Calculated properties

We ran GGA-PBEsol on a substitutional sulfur atom in W (wolfram) (remark: this method missed its lab check) and found that its ΔEf at a hydrostatic volume change ΔV/V0 = -1.5% is -64 meV, its ΔEf at a hydrostatic volume change ΔV/V0 = +1.5% is 43 meV, its change in defect formation energy at -2% biaxial strain in the (110) plane, most favorable orientation is -174 meV, its change in defect formation energy at +2% biaxial strain in the (110) plane, most favorable orientation is -18 meV, its ΔE_form (-1% strain, uniaxial stress ∥ [100], most stable orientation) is -32 meV and its ΔE_form (+1% strain, uniaxial stress ∥ [100], most stable orientation) is 3 meV.
We ran HSE on a carbon–oxygen defect pair (C_Si–O_i) in Si (elemental silicon) (lowest formation energy configuration for each q) and found that its change in defect formation energy at -1.5% volumetric strain under hydrostatic deformation, charge state 0 is -132 meV, its change in defect formation energy at +1.5% volumetric strain under hydrostatic deformation, charge state 0 is 126 meV, its change in defect formation energy at -2% biaxial strain in the (001) plane, most favorable orientation, charge state 0 is -244 meV, its change in defect formation energy at +2% biaxial strain in the (001) plane, most favorable orientation, charge state 0 is 182 meV, its strain-induced shift in formation energy for the lowest-energy defect orientation, uniaxial stress along [110], -1% strain, q = 0 is -105 meV and its strain-induced shift in formation energy for the lowest-energy defect orientation, uniaxial stress along [110], +1% strain, q = 0 is -4 meV.
We ran HSE on Zr on Si's site in 4H-SiC [P63mc] (in its lowest form at each charge) (remark: not checked against measurements) and found that its change in defect formation energy at -1.5% volumetric strain under hydrostatic deformation, charge state 0 is 233 meV, its change in defect formation energy at +1.5% volumetric strain under hydrostatic deformation, charge state 0 is -227 meV, its ΔE_form (-2% biaxial strain, (001) plane, q = 0) is 635 meV, its ΔE_form (+2% biaxial strain, (001) plane, q = 0) is -659 meV, its formation energy relative to the unstrained crystal at -1% strain under [100] uniaxial stress, defect charge 0 is 123 meV and its formation energy relative to the unstrained crystal at +1% strain under [100] uniaxial stress, defect charge 0 is -133 meV.
When a substitutional tin atom in C (carbon) [Fd-3m, #227] (lowest formation energy configuration for each q) is calculated with HSE, the change in defect formation energy at -1.5% volumetric strain under hydrostatic deformation, charge state 0 is 736 meV, the change in defect formation energy at +1.5% volumetric strain under hydrostatic deformation, charge state 0 is -719 meV, the ΔE_form (-2% biaxial strain, (001) plane, q = 0) is 1740 meV, the ΔE_form (+2% biaxial strain, (001) plane, q = 0) is -1674 meV, the formation energy relative to the unstrained crystal at -1% strain under [110] uniaxial stress, defect charge 0 is 424 meV and the formation energy relative to the unstrained crystal at +1% strain under [110] uniaxial stress, defect charge 0 is -421 meV.
We ran GGA-PBEsol on a substitutional rhenium atom in Pt (platinum) (remark: this method missed its lab check) and found that its ΔEf at a hydrostatic volume change ΔV/V0 = -1.5% is -24 meV, its ΔEf at a hydrostatic volume change ΔV/V0 = +1.5% is 24 meV, its ΔEf at -2% biaxial strain in the (111) plane is 35 meV, its ΔEf at +2% biaxial strain in the (111) plane is 85 meV, its formation energy relative to the unstrained crystal at -1% strain under [100] uniaxial stress is -1 meV and its formation energy relative to the unstrained crystal at +1% strain under [100] uniaxial stress is 4 meV.
When nitrogen incorporated on the oxygen sublattice in monoclinic gallium sesquioxide (lowest formation energy configuration for each q) is calculated with HSE (remark: not checked against measurements), the formation energy change ΔE_form at the VBM for defect charge -1 and a -1.5% hydrostatic change in cell volume is 66 meV, the formation energy change ΔE_form at the VBM for defect charge -1 and a +1.5% hydrostatic change in cell volume is -64 meV, the E_form(ε_biax = -2%) − E_form(ε_biax = 0), (001) plane, q = -1, EF = EV is 142 meV, the E_form(ε_biax = +2%) − E_form(ε_biax = 0), (001) plane, q = -1, EF = EV is -233 meV, the strain-induced shift in formation energy for charge state q = -1 with EF at the valence band maximum, uniaxial stress along [100], ε = -1% is 30 meV and the strain-induced shift in formation energy for charge state q = -1 with EF at the valence band maximum, uniaxial stress along [100], ε = +1% is -32 meV.
We ran HSE on a fluorine–silicon defect pair (F_O–Si_Hf) in HfZrO4 (hafnium zirconate) [Pc, #7] (ordered alloy, ground-state structure in each charge state) (remark: not checked against measurements) and found that its formation energy change ΔE_form at the VBM for defect charge +1 and a -1.5% hydrostatic change in cell volume is 96 meV, its formation energy change ΔE_form at the VBM for defect charge +1 and a +1.5% hydrostatic change in cell volume is -108 meV, its E_form(ε_biax = -2%) − E_form(ε_biax = 0), (001) plane, q = +1, EF = EV is 151 meV, its E_form(ε_biax = +2%) − E_form(ε_biax = 0), (001) plane, q = +1, EF = EV is -248 meV, its strain-induced shift in formation energy for charge state q = +1 with EF at the valence band maximum, uniaxial stress along [100], ε = -1% is 78 meV and its strain-induced shift in formation energy for charge state q = +1 with EF at the valence band maximum, uniaxial stress along [100], ε = +1% is -86 meV.
When a substitutional zirconium atom in Cu (copper) is calculated with GGA-PBEsol (remark: this method missed its lab check), the ΔEf at a hydrostatic volume change ΔV/V0 = -1.5% is 180 meV, the ΔEf at a hydrostatic volume change ΔV/V0 = +1.5% is -172 meV, the ΔEf at -2% biaxial strain in the (111) plane is 300 meV, the ΔEf at +2% biaxial strain in the (111) plane is -299 meV, the formation energy relative to the unstrained crystal at -1% strain under [100] uniaxial stress is 17 meV and the formation energy relative to the unstrained crystal at +1% strain under [100] uniaxial stress is -24 meV.
We ran HSE on a vacancy–vacancy defect pair (V_O–V_O) in sinoite (disilicon dinitride oxide) (lowest formation energy configuration for each q) (remark: not checked against measurements) and found that its change in defect formation energy at -1.5% volumetric strain under hydrostatic deformation, charge state 0 is -238 meV, its change in defect formation energy at +1.5% volumetric strain under hydrostatic deformation, charge state 0 is 242 meV, its ΔE_form (-2% biaxial strain, (001) plane, q = 0) is -884 meV, its ΔE_form (+2% biaxial strain, (001) plane, q = 0) is 826 meV, its formation energy relative to the unstrained crystal at -1% strain under [100] uniaxial stress, defect charge 0 is -333 meV and its formation energy relative to the unstrained crystal at +1% strain under [100] uniaxial stress, defect charge 0 is 312 meV.
We ran HSE on chromium incorporated on the aluminum sublattice in α-aluminum(III) oxide [R-3c, #167] (lowest formation energy configuration for each q) (remark: the supercell may bias an open shell's anisotropy; not checked against measurements) and found that its change in defect formation energy at -1.5% volumetric strain under hydrostatic deformation, charge state 0 is 77 meV, its change in defect formation energy at +1.5% volumetric strain under hydrostatic deformation, charge state 0 is -74 meV, its ΔE_form (-2% biaxial strain, (001) plane, q = 0) is 163 meV, its ΔE_form (+2% biaxial strain, (001) plane, q = 0) is -163 meV, its strain-induced shift in formation energy for the lowest-energy defect orientation, uniaxial stress along [100], -1% strain, q = 0 is 29 meV and its strain-induced shift in formation energy for the lowest-energy defect orientation, uniaxial stress along [100], +1% strain, q = 0 is -28 meV.
We ran HSE on phosphorus incorporated on the oxygen sublattice in ZnO (zinc monoxide) (lowest formation energy configuration for each q) (remark: not checked against measurements) and found that its change in defect formation energy at -1.5% volumetric strain under hydrostatic deformation, charge state 0 is 190 meV, its change in defect formation energy at +1.5% volumetric strain under hydrostatic deformation, charge state 0 is -186 meV, its ΔE_form (-2% biaxial strain, (001) plane, q = 0) is 179 meV, its ΔE_form (+2% biaxial strain, (001) plane, q = 0) is -353 meV, its strain-induced shift in formation energy for the lowest-energy defect orientation, uniaxial stress along [100], -1% strain, q = 0 is -3 meV and its strain-induced shift in formation energy for the lowest-energy defect orientation, uniaxial stress along [100], +1% strain, q = 0 is -55 meV.
When tin incorporated on the aluminum sublattice in AlN (aluminium nitride) (lowest formation energy configuration for each q) is calculated with HSE (remark: not checked against measurements), the formation energy change ΔE_form at the VBM for defect charge -1 and a -1.5% hydrostatic change in cell volume is 283 meV, the formation energy change ΔE_form at the VBM for defect charge -1 and a +1.5% hydrostatic change in cell volume is -280 meV, the E_form(ε_biax = -2%) − E_form(ε_biax = 0), (001) plane, q = -1, EF = EV is 519 meV, the E_form(ε_biax = +2%) − E_form(ε_biax = 0), (001) plane, q = -1, EF = EV is -570 meV, the strain-induced shift in formation energy for charge state q = -1 with EF at the valence band maximum, uniaxial stress along [100], ε = -1% is 96 meV and the strain-induced shift in formation energy for charge state q = -1 with EF at the valence band maximum, uniaxial stress along [100], ε = +1% is -102 meV.
When Ge on Si's site in α-MoSi2 [I4/mmm] is calculated with GGA-PBEsol (remark: not checked against measurements), the ΔEf at a hydrostatic volume change ΔV/V0 = -1.5% is 48 meV, the ΔEf at a hydrostatic volume change ΔV/V0 = +1.5% is -46 meV, the ΔEf at -2% biaxial strain in the (001) plane is 96 meV, the ΔEf at +2% biaxial strain in the (001) plane is -86 meV, the formation energy relative to the unstrained crystal at -1% strain under [100] uniaxial stress is 17 meV and the formation energy relative to the unstrained crystal at +1% strain under [100] uniaxial stress is -16 meV.
We ran HSE on a boron–vacancy defect pair (B_Mg–V_O) in MgO (magnesium monoxide) (lowest formation energy configuration for each q) (remark: the supercell may bias an open shell's anisotropy; not checked against measurements) and found that its formation energy change ΔE_form at the VBM for defect charge +2 and a -1.5% hydrostatic change in cell volume is 87 meV, its formation energy change ΔE_form at the VBM for defect charge +2 and a +1.5% hydrostatic change in cell volume is -96 meV, its ΔEf at -2% biaxial strain in the (001) plane, lowest-energy defect orientation, q = +2, EF = E_VBM is 171 meV, its ΔEf at +2% biaxial strain in the (001) plane, lowest-energy defect orientation, q = +2, EF = E_VBM is -225 meV, its change in defect formation energy at -1% strain under uniaxial stress along [110] for charge state +2, most favorable orientation, Fermi level at the VBM is 69 meV and its change in defect formation energy at +1% strain under uniaxial stress along [110] for charge state +2, most favorable orientation, Fermi level at the VBM is 8 meV.
We ran HSE on interstitial phosphorus in GaP (gallium monophosphide) (lowest formation energy configuration for each q) (remark: not checked against measurements) and found that its formation energy change ΔE_form at the VBM for defect charge +1 and a -1.5% hydrostatic change in cell volume is 192 meV, its formation energy change ΔE_form at the VBM for defect charge +1 and a +1.5% hydrostatic change in cell volume is -188 meV, its ΔEf at -2% biaxial strain in the (001) plane, lowest-energy defect orientation, q = +1, EF = E_VBM is 49 meV, its ΔEf at +2% biaxial strain in the (001) plane, lowest-energy defect orientation, q = +1, EF = E_VBM is -311 meV, its change in defect formation energy at -1% strain under uniaxial stress along [110] for charge state +1, most favorable orientation, Fermi level at the VBM is 34 meV and its change in defect formation energy at +1% strain under uniaxial stress along [110] for charge state +1, most favorable orientation, Fermi level at the VBM is -88 meV.
When a carbon–titanium defect pair (C_O–Ti_Hf) in polar orthorhombic hafnium(IV) oxide [Pca2_1, #29] (lowest formation energy configuration for each q) is calculated with HSE (remark: the pair may not be bound; the supercell may bias an open shell's anisotropy; not checked against measurements), the formation energy change ΔE_form at the VBM for defect charge -3 and a -1.5% hydrostatic change in cell volume is 231 meV, the formation energy change ΔE_form at the VBM for defect charge -3 and a +1.5% hydrostatic change in cell volume is -221 meV, the E_form(ε_biax = -2%) − E_form(ε_biax = 0), (001) plane, q = -3, EF = EV is 264 meV, the E_form(ε_biax = +2%) − E_form(ε_biax = 0), (001) plane, q = -3, EF = EV is -358 meV, the strain-induced shift in formation energy for charge state q = -3 with EF at the valence band maximum, uniaxial stress along [100], ε = -1% is 2 meV and the strain-induced shift in formation energy for charge state q = -3 with EF at the valence band maximum, uniaxial stress along [100], ε = +1% is -9 meV.
When an arsenic–hydrogen defect pair (As_Si–H_i) in alpha-quartz silicon(IV) oxide [P3_221, #154] (lowest formation energy configuration for each q) is calculated with HSE (remark: not checked against measurements), the change in defect formation energy at -1.5% volumetric strain under hydrostatic deformation, charge state 0 is 76 meV, the change in defect formation energy at +1.5% volumetric strain under hydrostatic deformation, charge state 0 is -69 meV, the ΔE_form (-2% biaxial strain, (001) plane, q = 0) is 225 meV, the ΔE_form (+2% biaxial strain, (001) plane, q = 0) is -181 meV, the strain-induced shift in formation energy for the lowest-energy defect orientation, uniaxial stress along [100], -1% strain, q = 0 is 23 meV and the strain-induced shift in formation energy for the lowest-energy defect orientation, uniaxial stress along [100], +1% strain, q = 0 is -71 meV.
We ran GGA-PBEsol on Cd on Al's site in θ-CuAl2 [I4/mcm] (remark: not checked against measurements) and found that its ΔEf at a hydrostatic volume change ΔV/V0 = -1.5% is 53 meV, its ΔEf at a hydrostatic volume change ΔV/V0 = +1.5% is -51 meV, its ΔEf at -2% biaxial strain in the (001) plane is 128 meV, its ΔEf at +2% biaxial strain in the (001) plane is -136 meV, its formation energy relative to the unstrained crystal at -1% strain under [100] uniaxial stress is 21 meV and its formation energy relative to the unstrained crystal at +1% strain under [100] uniaxial stress is -23 meV.
We ran GGA-PBEsol on zirconium incorporated on the nickel sublattice in fluorite-type nickel disilicide (remark: not checked against measurements) and found that its ΔEf at a hydrostatic volume change ΔV/V0 = -1.5% is 285 meV, its ΔEf at a hydrostatic volume change ΔV/V0 = +1.5% is -288 meV, its formation energy relative to the unstrained crystal at -1% strain under [100] uniaxial stress is 33 meV and its formation energy relative to the unstrained crystal at +1% strain under [100] uniaxial stress is -29 meV.
When a boron–silicon defect pair (B_Si–Si_N) in β-trisilicon tetranitride (lowest formation energy configuration for each q) is calculated with HSE (remark: not checked against measurements), the formation energy change ΔE_form at the VBM for defect charge +2 and a -1.5% hydrostatic change in cell volume is 110 meV, the formation energy change ΔE_form at the VBM for defect charge +2 and a +1.5% hydrostatic change in cell volume is -118 meV, the E_form(ε_biax = -2%) − E_form(ε_biax = 0), (001) plane, q = +2, EF = EV is 622 meV, the E_form(ε_biax = +2%) − E_form(ε_biax = 0), (001) plane, q = +2, EF = EV is -760 meV, the change in defect formation energy at -1% strain under uniaxial stress along [100] for charge state +2, most favorable orientation, Fermi level at the VBM is -38 meV and the change in defect formation energy at +1% strain under uniaxial stress along [100] for charge state +2, most favorable orientation, Fermi level at the VBM is -174 meV.
We ran HSE on a fluorine–vacancy defect pair (F_O–V_Ge) in argutite (germanium(IV) oxide) (lowest formation energy configuration for each q) (remark: not checked against measurements) and found that its formation energy change ΔE_form at the VBM for defect charge -3 and a -1.5% hydrostatic change in cell volume is 178 meV, its formation energy change ΔE_form at the VBM for defect charge -3 and a +1.5% hydrostatic change in cell volume is -193 meV, its E_form(ε_biax = -2%) − E_form(ε_biax = 0), (001) plane, q = -3, EF = EV is 452 meV, its E_form(ε_biax = +2%) − E_form(ε_biax = 0), (001) plane, q = -3, EF = EV is -502 meV, its change in defect formation energy at -1% strain under uniaxial stress along [100] for charge state -3, most favorable orientation, Fermi level at the VBM is 83 meV and its change in defect formation energy at +1% strain under uniaxial stress along [100] for charge state -3, most favorable orientation, Fermi level at the VBM is -53 meV.
When nitrogen incorporated on the oxygen sublattice in cuprite (red copper oxide) (lowest formation energy configuration for each q) is calculated with HSE (remark: not checked against measurements), the formation energy change ΔE_form at the VBM for defect charge -1 and a -1.5% hydrostatic change in cell volume is -28 meV, the formation energy change ΔE_form at the VBM for defect charge -1 and a +1.5% hydrostatic change in cell volume is 27 meV, the ΔEf at -2% biaxial strain in the (001) plane, lowest-energy defect orientation, q = -1, EF = E_VBM is -68 meV, the ΔEf at +2% biaxial strain in the (001) plane, lowest-energy defect orientation, q = -1, EF = E_VBM is -88 meV, the change in defect formation energy at -1% strain under uniaxial stress along [110] for charge state -1, most favorable orientation, Fermi level at the VBM is -25 meV and the change in defect formation energy at +1% strain under uniaxial stress along [110] for charge state -1, most favorable orientation, Fermi level at the VBM is -16 meV.
We ran GGA-PBEsol on a substitutional scandium atom in Ir (iridium) (remark: this method missed its lab check) and found that its ΔEf at a hydrostatic volume change ΔV/V0 = -1.5% is 95 meV, its ΔEf at a hydrostatic volume change ΔV/V0 = +1.5% is -100 meV, its ΔEf at -2% biaxial strain in the (111) plane is 178 meV, its ΔEf at +2% biaxial strain in the (111) plane is -209 meV, its formation energy relative to the unstrained crystal at -1% strain under [100] uniaxial stress is 25 meV and its formation energy relative to the unstrained crystal at +1% strain under [100] uniaxial stress is -31 meV.
When a vacancy–hydrogen defect pair (V_Ga–H_i) in CuAu-I ordered InGaAs2 (ordered alloy, ground-state structure in each charge state) is calculated with HSE (remark: not checked against measurements), the formation energy change ΔE_form at the VBM for defect charge -1 and a -1.5% hydrostatic change in cell volume is -32 meV, the formation energy change ΔE_form at the VBM for defect charge -1 and a +1.5% hydrostatic change in cell volume is 10 meV, the E_form(ε_biax = -2%) − E_form(ε_biax = 0), (001) plane, q = -1, EF = EV is -53 meV, the E_form(ε_biax = +2%) − E_form(ε_biax = 0), (001) plane, q = -1, EF = EV is -76 meV, the strain-induced shift in formation energy for the lowest-energy defect orientation, uniaxial stress along tetragonal [100], -1% strain, q = -1, EF = E_VBM is -51 meV and the strain-induced shift in formation energy for the lowest-energy defect orientation, uniaxial stress along tetragonal [100], +1% strain, q = -1, EF = E_VBM is -44 meV.